According to PBEsol on rescaled r2SCAN geometries, the bound B–vacancy pair, with the vacancy on the Al site, in hexagonal Ti2AlC in No. 194 (4 Al and 4 Ti around the boron atom) (remark: not checked against measurements) has an interstitial B–vacancy binding energy without zero-point correction (positive = attractive) of 0.90 eV and a B–vacancy binding energy (relative to interstitial B, positive for attraction, with r2SCAN ZPE correction) of 0.93 eV.